Calculated properties

PBE run on zincblende gallium nitride in F-43m, no. 216 finished: static relative permittivity = 11.0 [measured: static permittivity 9.3 (zincblende)]